DFT results

HSE06@PBE gives B6N5Sb [R32] a computed bandgap energy of 1.53 eV.

PBE+D3(BJ) gives trigonal MoWS2Se2 [P3m1] ((0001) in-plane biaxial strain of -3%) (remark: without LO-TO splitting) a top zone-centre optical mode of 448 1/cm.

EAM (force field) gives NiAl2 [Fm-3m] (remark: without LO-TO splitting) a top zone-centre optical mode of 240 1/cm.

PET-OMat-S (machine-learned potential) predicts that trigonal Al2Co3Ti [P-3m1] has a bulk modulus B0 of 175 GPa.

MACE-MPA-0 (machine-learned potential) predicts that rhombohedral AlGa2InS6 [R3] has a volume per atom of 19.4 Å³/atom.

PBE predicts that rhombohedral ordered Mg0.75Zn0.25O [R-3m] (+0.5% axial strain in the [0001] direction) (remark: doubtful) has an average strain perpendicular to the loading direction of -0.094 %.

PBEsol gives HfO2 [P42/nmc] (-0.8% biaxial strain in the (001) plane) an energy difference ΔE with respect to the unstrained lattice of 2.927 meV/atom and a mean in-plane normal stress in the tension-positive convention of -5.079 GPa.

GFN1-xTB (tight binding) predicts that rhombohedral ordered Sn0.5Ge0.25Si0.25 [R3m] ((0001) in-plane biaxial strain of +1.2%) has an energy difference ΔE with respect to the unstrained lattice of 2.616 meV/atom and a mean in-plane normal stress in the tension-positive convention of 1.179 GPa.

r2SCAN gives C14 HfAl2 [P63/mmc] (+1% biaxial strain in the (0001) plane) a strain along the (0001) plane normal of -0.505 %.

PBEsol predicts that orthorhombic TlFe2 [Cmmm] (remark: not the ground state) has a magnetic moment of 0.00 μB/atom.

PBE gives a nanosheet of ordered GaSe0.75S0.25 (remark: doubtful) an EA of 3.98 eV.

PBE gives monoclinic Ga3P2N [Cc] (-2.4% axial strain in the [010] direction) a computed direct band gap of 0.990 eV.